## cubic perovskite potassium trifluoronickelate
derived from harmonic phonons (r²SCAN+U, with PBE+U's Born charges) results
harmonic C$_{V}$ per unit volume at 298 K from r2SCAN with a Hubbard U correction: 2.82 MJ/(m³·K)

## La$_{3}$Y$_{4}$Pd$_{2}$Ag$_{3}$ (P4/mmm), treated as non-magnetic
DFT-r2SCAN results
theoretical E$_{g}$: 0.00 eV

## MgSiF6 (Fm-3m)
DFT-r2SCAN results
average volume per atom: 12.2 A^3/atom

## ordered Ga$_{0.5}$Al$_{0.5}$Sb (P3m1)
DFT-HSE06 results
theoretical E$_{g}$: 0.86 eV